We ran DFT-HSE06 on a Ge substitutional on Al in Ti5Al2C3 [R-3m, rhombohedral] (substituted fraction x = 1/8) and found that its substitution energy is -0.5 eV.

When a Bi substitutional on Se in Cu3NbSeTe3 [R3m, rhombohedral] (substituted fraction x = 1/4) is calculated with DFT-HSE06, the substitution energy is 2.6 eV.

When a Ge substitutional on Al in SrBi2Al2O7 [R32, rhombohedral] (substituted fraction x = 1/8) is calculated with DFT-PBEsol, the substitution energy is 4.3 eV.

We ran N12 on an I substitutional on Se in 1T-VSe2 (substituted fraction x = 1/18) (remark: doubtful: it includes the strain energy of another functional's geometry) and found that its substitution energy is -0.1 eV.

When Zn substituting for Fe in FeMnAl2 [P4/mmm] (1 in 8) is calculated with DFT-r2SCAN (remark: doubtful), the substitution energy is 0.1 eV.

When a Ti substitutional on Y in YB6 [Pm-3m, cubic] (substituted fraction x = 1/8) is calculated with PET-OMat-S (machine-learned potential), the substitution energy is 2.7 eV.

We ran DFT-PBEsol on Sb substituting for Cr (site 2 of 2) in RbCrCl3 [C2/c] (1 in 8) (remark: not the ground state) and found that its substitution energy is 1.5 eV.

When Sc substituting for Ca in CaZnHf2N4 [Cmcm] (1 in 4) is calculated with r²SCAN+D3(BJ), the substitution energy is -0.1 eV.

We ran TM on a Pd substitutional on Cd in zinc blende CdTe (substituted fraction x = 1/16) (remark: doubtful: it includes the strain energy of another functional's geometry) and found that its substitution energy is 1.6 eV.

We ran MS1 on a Ru substitutional on In in InTe-II (substituted fraction x = 1/16) (remark: doubtful: it includes the strain energy of another functional's geometry) and found that its substitution energy is 0.5 eV.

We ran DFT-HSE06 on a Cd substitutional on In in In2GaP2Sb [I-4m2, tetragonal] (substituted fraction x = 1/10) (remark: doubtful: it includes the strain energy of another functional's geometry) and found that its substitution energy is 0.5 eV.

We ran DFT-r2SCAN on Ge substituting for S in chalcopyrite CuGaS2 [I-42d] (1 in 16) and found that its substitution energy is 2.8 eV.